Calculated properties

Compound, Symmetry, System, Functional, Remark, Result
Y2PdGa, P21/m, "Zn substituting for Pd, 1 in 8", r²SCAN+SOC, doubtful: it includes the strain energy of another functional's geometry, substitutional energy 1.08 eV
Nb2SSe3, P-6m2, "neutral N interstitial, 36-atom cell", TM, -, density of states within about 0.4 eV of the Fermi energy 0.605 states/eV per atom
orthorhombic Au2HfPd, "Pmmn, No. 59", "(001) slab, 10.0 Å thin film", GGA-PBEsol, -, work function 4.68 eV
NiCuS4, C2/c, "sheet, 1 layer", r²SCAN, doubtful: it includes the strain energy of another functional's geometry, formation energy per atom -0.19 eV atom⁻¹
tetragonal ordered Zr0.25Ti0.75Au, "P4mm, No. 99", "Nb_{Zr} defect, 1/4 substitution", HSE, -, density of states within about 0.4 eV of the Fermi energy 0.384 states/eV per atom
TiTaFeCo, F-43m, "(110) surface, 4.2 Å film", r²SCAN+rVV10, doubtful, density of states within about 0.2 eV of the Fermi energy 0.886 states/eV per atom; electron spin polarization in an energy window around EF -18.97 %; largest local spin magnetic moment μ_spin 1.515 μ_B
hexagonal Co3Si, "P63/mmc, No. 194", -, PBEsol+DMFT, -, largest long-lived d-shell local moment in the paramagnetic state 0.272 μ_B; max. instantaneous d moment 1.435 μ_B
orthorhombic NiPt6Zn2, "Fmmm, No. 69", -, HSE, doubtful: it includes the strain energy of another functional's geometry, formation energy per atom -0.36 eV atom⁻¹